First-principles data

Formula; System; Functional; Remark; Result
(101) face of alpha-cristobalite SiO2 carrying 4.9 hydroxyls per square nanometre as single silanols; "N atom (in C4H12N2Si; bonded to 2 C and Si) of the adsorbed product of the step O-SiH(NMe2)2* + H → O-Si(NMe2)2* + H2 (earlier: SiH(NMe2)3 binds at O-H and loses NMe2 as HNMe2), coverage 0.61 per nm²"; HSE06 ΔSCF on r²SCAN+rVV10 geometries; "its lab check passed, but had no case like this; the product may have lower forms"; binding energy E_b of the nitrogen 1s level with respect to the vacuum level of the surface without adsorbates (calibrated to one measured line) 404.16 eV
β-Si3N4(0001) (6.0 NH2/nm², 6.0 NH/nm²); "surface N atom (bonded to 2 H and Si, and to Si of the adsorbate; level with the adsorbate-free surface's top heavy atom) beside intact adsorbed SiH2I2, coverage 0.67 per nm²"; r²SCAN ΔSCF on r²SCAN+rVV10 geometries; its lab check passed, but had no case like this; "binding energy E_b of the nitrogen 1s level with respect to the vacuum level of the surface without adsorbates (calibrated to one measured line) 403.19 eV; N 1s CLS relative to the substrate component 2.77 eV; initial-state component of the N 1s binding energy shift with respect to the substrate line 2.18 eV; final-state term of ΔE_B(N 1s) relative to the substrate peak 0.59 eV"